DFT results

tetragonal Sr₂PtAuN (P4/mmm, tetragonal), neutral vacant gold site (VAu), 30 atoms/cell by GGA-PBEsol -> D(E) averaged from about 0.4 eV below to about 0.4 eV above EF 0.439 states/eV per atom
monoclinic Sc₂Pd₅Au₅ (C2/m, monoclinic) by HSE -> D(E) averaged from about 0.4 eV below to about 0.4 eV above EF 0.249 states/eV per atom